{"formula": "β-Ga₂O₃", "sg": "No. 12", "case": "Ca(Ga)–Li(Ga) pair, charge -1, on the Ga site with 4 O at 1.84 to 1.87 Å and the Ga site with 6 O at 1.94 to 2.07 Å, atom: Ca with 7 O at 2.16 to 2.89 Å, part of the defect", "xc": "PBEsol ΔSCF on r2SCAN geometries", "remark": "such values missed their lab check, which had only other elements", "core-level Ca 2p binding-energy shift (relative to Ca on Ga's site at charge -1) [eV]": 0.81}